Simulation summary

trirutile MgBi₂O₆ (uniaxial [001] strain of +3%) was studied in GGA-PBEsol (remark: without LO-TO splitting), where its top zone-centre optical mode equals 633 1/cm.
ZnHfN₂ in I4₁/amd, no. 141 was studied in PET-OMat-S (machine-learned potential) (remark: without LO-TO splitting), where its top zone-centre optical mode equals 563 1/cm.
K₂PdH₆ in Fm3̄m, no. 225 was studied in r²SCAN, where its cell volume per atom equals 14.9 A^3/atom.
Within GGA-PBEsol, Ag2Ga2S3Te in C2 is found to have a hole effective mass mh* harmonically averaged over directions of 0.247 m_0, a shear modulus (VRH average) of 19.22 GPa, an E_Hill of 52.35 GPa, an ω_max(Γ) of the simulation cell of 336.8 1/cm, a Hill-averaged Poisson ratio of 0.362 and a longitudinal wave velocity of the polycrystalline aggregate of 4.116 km s⁻¹.